Computed values

Within scalar-relativistic r2SCAN, an isolated system of one neutral magnesium atom and one neutral bromine atom (lowest electronic state found, spin-unrestricted) is found to have a net unpaired electron count at an internuclear distance of 1.2 Å of 1, a net unpaired electron count at an internuclear distance of 1.3 Å of 1, a net unpaired electron count at an internuclear distance of 1.4 Å of 1, a net unpaired electron count at an internuclear distance of 1.5 Å of 1, a net unpaired electron count at an internuclear distance of 1.6 Å of 1 and a net unpaired electron count at an internuclear distance of 1.8 Å of 1.

Within scalar-relativistic r2SCAN, an isolated pair of neutral Ne and Sb atoms (lowest electronic state found, spin-unrestricted) is found to have a net unpaired electron count at an internuclear distance of 1.8 Å of 1, a net unpaired electron count at an internuclear distance of 2 Å of 3, a net unpaired electron count at an internuclear distance of 2.2 Å of 3, a net unpaired electron count at an internuclear distance of 2.4 Å of 3, a net unpaired electron count at an internuclear distance of 2.6 Å of 3 and a net unpaired electron count at an internuclear distance of 2.8 Å of 3.

an isolated system of one neutral carbon atom and one neutral selenium atom (lowest electronic state found, spin-unrestricted) was studied in scalar-relativistic r2SCAN, where its net unpaired electron count at an internuclear distance of 0.4 Å equals 2, its net unpaired electron count at an internuclear distance of 0.45 Å equals 2, its net unpaired electron count at an internuclear distance of 0.5 Å equals 2, its net unpaired electron count at an internuclear distance of 0.6 Å equals 2, its net unpaired electron count at an internuclear distance of 0.7 Å equals 2 and its net unpaired electron count at an internuclear distance of 0.8 Å equals 0.00.

Within scalar-relativistic r2SCAN, an isolated pair of neutral Ar and Te atoms (lowest electronic state found, spin-unrestricted) is found to have a net unpaired electron count at an internuclear distance of 2 Å of 0.00, a net unpaired electron count at an internuclear distance of 2.2 Å of 0.00, a net unpaired electron count at an internuclear distance of 2.4 Å of 0.00, a net unpaired electron count at an internuclear distance of 2.6 Å of 2, a net unpaired electron count at an internuclear distance of 2.8 Å of 2 and a net unpaired electron count at an internuclear distance of 3 Å of 2.

an isolated system of one neutral boron atom and one neutral fluorine atom (lowest electronic state found, spin-unrestricted) was studied in scalar-relativistic MP2 (remark: unlike r2SCAN's), where its net unpaired electron count at an internuclear distance of 0.25 Å equals 0.00 and its net unpaired electron count at an internuclear distance of 0.4 Å equals 2.

an isolated pair of neutral Cu and Ta atoms (lowest electronic state found, spin-unrestricted) was studied in scalar-relativistic r2SCAN, where its net unpaired electron count at an internuclear distance of 1.4 Å equals 4, its net unpaired electron count at an internuclear distance of 1.5 Å equals 4, its net unpaired electron count at an internuclear distance of 1.6 Å equals 4, its net unpaired electron count at an internuclear distance of 1.8 Å equals 4, its net unpaired electron count at an internuclear distance of 2 Å equals 4 and its net unpaired electron count at an internuclear distance of 2.2 Å equals 4.

Within scalar-relativistic CCSD(T), an isolated system of one neutral hydrogen atom and one neutral ruthenium atom (lowest electronic state found, spin-unrestricted) (remark: unlike r2SCAN's) is found to have a net unpaired electron count at an internuclear distance of 0.1 Å of 1, a net unpaired electron count at an internuclear distance of 0.125 Å of 1, a net unpaired electron count at an internuclear distance of 0.15 Å of 1, a net unpaired electron count at an internuclear distance of 0.2 Å of 1 and a net unpaired electron count at an internuclear distance of 0.25 Å of 1.

Within scalar-relativistic r2SCAN, an isolated system of one neutral cobalt atom and one neutral tin atom (lowest electronic state found, spin-unrestricted) (remark: spin-contaminated, so the true ground state's may differ) is found to have a net unpaired electron count at an internuclear distance of 1.3 Å of 1, a net unpaired electron count at an internuclear distance of 1.8 Å of 1, a net unpaired electron count at an internuclear distance of 2 Å of 1 and a net unpaired electron count at an internuclear distance of 2.2 Å of 1.

Within scalar-relativistic r2SCAN, an isolated system of one neutral lithium atom and one neutral aluminum atom (lowest electronic state found, spin-unrestricted) is found to have a net unpaired electron count at an internuclear distance of 2 Å of 2 and a net unpaired electron count at an internuclear distance of 2.2 Å of 2.

Within scalar-relativistic r2SCAN, an isolated pair of neutral H and Ca atoms (lowest electronic state found, spin-unrestricted) (remark: spin-contaminated, so the true ground state's may differ) is found to have a net unpaired electron count at an internuclear distance of 0.05 Å of 1, a net unpaired electron count at an internuclear distance of 0.07 Å of 1 and a net unpaired electron count at an internuclear distance of 0.1 Å of 1.

an isolated system of one neutral copper atom and one neutral rhenium atom (lowest electronic state found, spin-unrestricted) was studied in scalar-relativistic MP2 (remark: less sure, as one determinant describes the pair poorly; unlike r2SCAN's), where its net unpaired electron count at an internuclear distance of 1.1 Å equals 4.

an isolated pair of neutral Rb and Ir atoms (lowest electronic state found, spin-unrestricted) was studied in scalar-relativistic MP2 (remark: unlike r2SCAN's), where its net unpaired electron count at an internuclear distance of 2 Å equals 0.00.

Within scalar-relativistic r2SCAN, an isolated system of one neutral rhodium atom and one neutral lanthanum atom (lowest electronic state found, spin-unrestricted) is found to have a net unpaired electron count at an internuclear distance of 0.8 Å of 2, a net unpaired electron count at an internuclear distance of 0.9 Å of 0.00, a net unpaired electron count at an internuclear distance of 1 Å of 0.00, a net unpaired electron count at an internuclear distance of 1.1 Å of 0.00, a net unpaired electron count at an internuclear distance of 1.2 Å of 0.00 and a net unpaired electron count at an internuclear distance of 1.3 Å of 0.00.

Within scalar-relativistic r2SCAN, an isolated system of one neutral tin atom and one neutral rhenium atom (lowest electronic state found, spin-unrestricted) is found to have a net unpaired electron count at an internuclear distance of 1.8 Å of 3 and a net unpaired electron count at an internuclear distance of 2 Å of 3.

an isolated pair of neutral Kr and Mo atoms (lowest electronic state found, spin-unrestricted) was studied in scalar-relativistic MP2 (remark: unlike r2SCAN's), where its net unpaired electron count at an internuclear distance of 1.3 Å equals 0.00.

an isolated pair of neutral Na and Ta atoms (lowest electronic state found, spin-unrestricted) was studied in scalar-relativistic r2SCAN, where its net unpaired electron count at an internuclear distance of 0.6 Å equals 2, its net unpaired electron count at an internuclear distance of 0.7 Å equals 0.00, its net unpaired electron count at an internuclear distance of 0.8 Å equals 0.00, its net unpaired electron count at an internuclear distance of 0.9 Å equals 0.00, its net unpaired electron count at an internuclear distance of 1 Å equals 0.00 and its net unpaired electron count at an internuclear distance of 1.1 Å equals 0.00.

an isolated system of one neutral cobalt atom and one neutral barium atom (lowest electronic state found, spin-unrestricted) was studied in scalar-relativistic r2SCAN, where its net unpaired electron count at an internuclear distance of 0.8 Å equals 1, its net unpaired electron count at an internuclear distance of 0.9 Å equals 1, its net unpaired electron count at an internuclear distance of 1 Å equals 1, its net unpaired electron count at an internuclear distance of 1.1 Å equals 1, its net unpaired electron count at an internuclear distance of 1.2 Å equals 1 and its net unpaired electron count at an internuclear distance of 1.3 Å equals 1.

Within scalar-relativistic LDA, an isolated pair of neutral Xe and La atoms (lowest electronic state found, spin-unrestricted) (remark: unlike r2SCAN's) is found to have a net unpaired electron count at an internuclear distance of 3.5 Å of 1 and a net unpaired electron count at an internuclear distance of 3.75 Å of 1.

an isolated system of one neutral ruthenium atom and one neutral cadmium atom (lowest electronic state found, spin-unrestricted) was studied in scalar-relativistic r2SCAN, where its net unpaired electron count at an internuclear distance of 0.35 Å equals 4, its net unpaired electron count at an internuclear distance of 0.4 Å equals 4, its net unpaired electron count at an internuclear distance of 0.45 Å equals 4, its net unpaired electron count at an internuclear distance of 0.5 Å equals 4, its net unpaired electron count at an internuclear distance of 0.6 Å equals 0.00 and its net unpaired electron count at an internuclear distance of 0.7 Å equals 0.00.

an isolated system of one neutral antimony atom and one neutral tantalum atom (lowest electronic state found, spin-unrestricted) was studied in scalar-relativistic Hartree-Fock (remark: unlike r2SCAN's), where its net unpaired electron count at an internuclear distance of 0.5 Å equals 2, its net unpaired electron count at an internuclear distance of 1.3 Å equals 4, its net unpaired electron count at an internuclear distance of 1.5 Å equals 4, its net unpaired electron count at an internuclear distance of 1.6 Å equals 4 and its net unpaired electron count at an internuclear distance of 1.8 Å equals 4.

an isolated system of one neutral silicon atom and one neutral barium atom (lowest electronic state found, spin-unrestricted) was studied in scalar-relativistic r2SCAN, where its net unpaired electron count at an internuclear distance of 1.2 Å equals 0.00, its net unpaired electron count at an internuclear distance of 1.3 Å equals 0.00, its net unpaired electron count at an internuclear distance of 1.4 Å equals 0.00, its net unpaired electron count at an internuclear distance of 1.5 Å equals 0.00, its net unpaired electron count at an internuclear distance of 1.6 Å equals 0.00 and its net unpaired electron count at an internuclear distance of 1.8 Å equals 0.00.

Within scalar-relativistic LDA, an isolated system of one neutral boron atom and one neutral carbon atom (lowest electronic state found, spin-unrestricted) (remark: unlike r2SCAN's) is found to have a net unpaired electron count at an internuclear distance of 1 Å of 1.

an isolated pair of neutral Ni and Ag atoms (lowest electronic state found, spin-unrestricted) was studied in scalar-relativistic Hartree-Fock (remark: unlike r2SCAN's), where its net unpaired electron count at an internuclear distance of 0.45 Å equals 3, its net unpaired electron count at an internuclear distance of 1.3 Å equals 3, its net unpaired electron count at an internuclear distance of 1.4 Å equals 3, its net unpaired electron count at an internuclear distance of 1.5 Å equals 3, its net unpaired electron count at an internuclear distance of 1.6 Å equals 3 and its net unpaired electron count at an internuclear distance of 1.8 Å equals 3.

Within scalar-relativistic r2SCAN, an isolated pair of neutral Ca and Zr atoms (lowest electronic state found, spin-unrestricted) (remark: spin-contaminated, so the true ground state's may differ) is found to have a net unpaired electron count at an internuclear distance of 2.2 Å of 4, a net unpaired electron count at an internuclear distance of 2.4 Å of 4 and a net unpaired electron count at an internuclear distance of 2.6 Å of 4.

an isolated system of one neutral phosphorus atom and one neutral argon atom (lowest electronic state found, spin-unrestricted) was studied in scalar-relativistic r2SCAN, where its net unpaired electron count at an internuclear distance of 0.15 Å equals 3, its net unpaired electron count at an internuclear distance of 0.2 Å equals 1, its net unpaired electron count at an internuclear distance of 0.25 Å equals 1, its net unpaired electron count at an internuclear distance of 0.3 Å equals 1, its net unpaired electron count at an internuclear distance of 0.35 Å equals 1 and its net unpaired electron count at an internuclear distance of 0.4 Å equals 1.

Within scalar-relativistic CCSD(T), an isolated pair of neutral Li and Re atoms (lowest electronic state found, spin-unrestricted) (remark: unlike r2SCAN's) is found to have a net unpaired electron count at an internuclear distance of 0.9 Å of 2 and a net unpaired electron count at an internuclear distance of 1 Å of 2.

Within scalar-relativistic Hartree-Fock, an isolated system of one neutral phosphorus atom and one neutral cobalt atom (lowest electronic state found, spin-unrestricted) (remark: unlike r2SCAN's) is found to have a net unpaired electron count at an internuclear distance of 2 Å of 2.

an isolated system of one neutral magnesium atom and one neutral tantalum atom (lowest electronic state found, spin-unrestricted) was studied in scalar-relativistic r2SCAN (remark: spin-contaminated, so the true ground state's may differ), where its net unpaired electron count at an internuclear distance of 1.8 Å equals 5.

an isolated system of one neutral strontium atom and one neutral molybdenum atom (lowest electronic state found, spin-unrestricted) was studied in scalar-relativistic MP2 (remark: less sure, as one determinant describes the pair poorly; unlike r2SCAN's), where its net unpaired electron count at an internuclear distance of 2.4 Å equals 6.

an isolated system of one neutral molybdenum atom and one neutral cesium atom (lowest electronic state found, spin-unrestricted) was studied in scalar-relativistic CCSD(T) (remark: unlike r2SCAN's), where its net unpaired electron count at an internuclear distance of 1.2 Å equals 1.

Within scalar-relativistic ωB97M-V, an isolated system of one neutral magnesium atom and one neutral cesium atom (lowest electronic state found, spin-unrestricted) (remark: unlike r2SCAN's) is found to have a net unpaired electron count at an internuclear distance of 0.9 Å of 1.

an isolated system of one neutral sodium atom and one neutral cesium atom (lowest electronic state found, spin-unrestricted) was studied in scalar-relativistic Hartree-Fock (remark: unlike r2SCAN's), where its net unpaired electron count at an internuclear distance of 0.4 Å equals 4, its net unpaired electron count at an internuclear distance of 0.9 Å equals 2 and its net unpaired electron count at an internuclear distance of 1 Å equals 2.